First-principles data

ZrIrGa5 (P4/mmm); BEEF-vdW; electronic density of states near the Fermi level (within about 0.4 eV): 0.394 states/eV per atom